HSE06 predicts that Ag2As2AuK3 [C2/m] has a calculated band-gap energy of 1.53 eV.